DFT results

In4GaAlP6 (space group Cm), +3% uniaxial strain along [100], other dimensions held / DFT (PBEsol) / hole effective mass (harmonic mean over directions): 0.150 mₑ / strain energy E_s: 6.679 meV per atom / uniaxial stress (tension positive): 3.170 GPa
InB2N3 (space group Cmc21) / DFT (PBE) (remark: doubtful) / hole effective mass (harmonic mean over directions): 1.319 mₑ
Sr10As5ClBr4 (space group R-3m) / DFT (PBEsol) / hole effective mass (harmonic mean over directions): 0.539 mₑ
Al4P3As (space group R3m), -1% uniaxial strain along [11-20] / DFT (PBEsol) / hole effective mass (harmonic mean over directions): 0.368 mₑ / strain energy E_s: 0.816 meV per atom / uniaxial stress (tension positive): -1.206 GPa
GaAlS3 (space group Cc) / DFT (PBEsol) (remark: doubtful) / hole effective mass (harmonic mean over directions): 0.895 mₑ
TiO2 (titanium dioxide) (space group P42/nmc) / GLLB-SC (remark: doubtful) / hole effective mass (harmonic mean over directions): 1.607 mₑ [measured: TiO2 (anatase, I41/amd): hole mass 0.8 m_e]
BaPbTi2O6 (space group Amm2), -1.5% biaxial strain in the (001) plane / DFT (PBEsol) (remark: doubtful) / hole effective mass (harmonic mean over directions): 1.200 mₑ
Sc4InN5 (space group Immm), +2.4% uniaxial strain along [001], other dimensions held / DFT-LDA / hole effective mass (harmonic mean over directions): 0.455 mₑ / strain energy E_s: 7.462 meV per atom / uniaxial stress (tension positive): 9.351 GPa
In5Cl9 (space group R-3c) / revTPSS (remark: doubtful) / hole effective mass (harmonic mean over directions): 2.836 mₑ
SnGeSi2O8 (space group P3) / DFT (PBE) / hole effective mass (harmonic mean over directions): 2.607 mₑ
CsCu2I3 (space group Cmcm), +2.25% biaxial strain in the (010) plane, other dimensions held / DFT (PBE) / hole effective mass (harmonic mean over directions): 1.605 mₑ
Sn3S2Se4 (space group P-3m1) / rev-vdW-DF2 / hole effective mass (harmonic mean over directions): 0.541 mₑ